Computed values

r2SCAN meta-GGA run on Cu2Pd6Fe3 [C2/m] finished: formation energy = -0.1 eV per atom
r2SCAN meta-GGA run on Cu3Ag [R-3m] finished: formation energy = 0.1 eV per atom
r2SCAN meta-GGA run on Ag6BaP2 [P4/mmm] finished: formation energy = -0.3 eV per atom
r2SCAN meta-GGA run on ZnAu8Ag2 [C2/m] finished: formation energy = -0.1 eV per atom
r2SCAN+rVV10 run on TeS [P212121] finished: formation energy = 0.1 eV per atom
r2SCAN meta-GGA run on Ti3Nb2Ga [P-3m1] finished: formation energy = -0.2 eV per atom
r2SCAN meta-GGA run on HgTlLiF6 [P-31c] finished: formation energy = -2.1 eV per atom
r2SCAN+rVV10 run on In3Na2KCl6 [C2/m] finished: formation energy = -1.5 eV per atom
r2SCAN meta-GGA run on Al3W4Sc2C3 [C2/c] finished: formation energy = -0.4 eV per atom
r2SCAN+rVV10 run on Pt5Ba12As [C2/m] finished: formation energy = -0.7 eV per atom
r2SCAN meta-GGA run on InAuCa [P-6m2] finished: formation energy = -0.7 eV per atom
r2SCAN+rVV10 run on ordered SrSe0.25S0.75 [P4/mmm] finished: formation energy = -2.5 eV per atom
r2SCAN+U+rVV10 run on Cr2CaK3Cl9 [P-3m1] finished: formation energy = -2.0 eV per atom
r2SCAN meta-GGA run on TiMnCu4Ga2 [P4/mmm] finished: formation energy = -0.2 eV per atom
r2SCAN meta-GGA run on RbIrF5 [C2/c] finished: formation energy = -2.1 eV per atom
r2SCAN meta-GGA run on BeHoKF6 [P21/m] finished: formation energy = -3.9 eV per atom
r2SCAN meta-GGA run on Pd2Mg4GeSi [P-6m2] finished: formation energy = -0.4 eV per atom
r2SCAN meta-GGA run on YGeS3 [P21/c] finished: formation energy = -1.3 eV per atom
r2SCAN meta-GGA run on Al3FeHf2 [P63/mmc] finished: formation energy = -0.5 eV per atom
r2SCAN meta-GGA run on V4SiC3 [P63/mmc] finished: formation energy = -0.6 eV per atom
r2SCAN meta-GGA run on CuIr3La2Ge4 [P-4m2] finished: formation energy = -0.8 eV per atom
r2SCAN meta-GGA run on Hf2FePtSb2 [I-42d] finished: formation energy = -0.7 eV per atom
r2SCAN meta-GGA run on Ga3Rh2Sr [Cmcm] finished: formation energy = -0.7 eV per atom
r2SCAN+U run on Na2WF7 [C2/c] finished: formation energy = -2.9 eV per atom
r2SCAN+rVV10 run on RbMgHgBr5 [C2/c] finished: formation energy = -1.3 eV per atom
r2SCAN+U+rVV10 run on CoK2I5 [I4mm] finished: formation energy = -0.8 eV per atom
r2SCAN meta-GGA run on Ga3ZnAg3 [P63/m] finished: formation energy = 0.1 eV per atom
r2SCAN meta-GGA run on HfMnFe4 [F-43m] finished: formation energy = -0.1 eV per atom
r2SCAN meta-GGA run on MgInGaS4 [I-4] finished: formation energy = -1.0 eV per atom
r2SCAN+rVV10 run on U2NaK3S6 [C2/m] finished: formation energy = -1.7 eV per atom
r2SCAN+rVV10 run on BaCu2Sb2Se6 [P-1] finished: formation energy = -0.5 eV per atom
r2SCAN meta-GGA run on Ga4IrRu3 [Pmmm] finished: formation energy = -0.4 eV per atom